Simulation summary

1. 4H-SiC (P6<sub>3</sub>mc), Si–Si complex (Si<sub>C</sub>–Si<sub>C</sub>), 4H polytype, charge +1, spin 1/2, on the hexagonal site of C and the hexagonal site of C, about Cs symmetry, nucleus: C with 4 Si at 1.81 to 1.91 Å, 3.23 Å from the atom with the most spin: PBEsol on HSE06 geometries A<sub>iso</sub>(¹³C) -0.13 MHz, ¹³C anisotropic hyperfine parameter b (A∥ = a + 2b) 2.36 MHz, Voronoi spin population of the atom 0.020 electrons